Calculated properties

With GGA-PBEsol, we obtain for Bi2 Ni2 Ra1 [I4/mmm, #139] a volume of 25 Å³ per atom.